Q: What does r2SCAN give for the (11-20) surface of TlAlPAs (P3m1) (10.3 Å film)?
A: The conduction band minimum below the vacuum level is 4.28 eV.

Q: What does PBEsol give for ordered Ge0.5Si0.5O2(100) (Cmmm, no. 65) (9.1 Å film)?
A: The conduction band minimum below the vacuum level is 5.25 eV.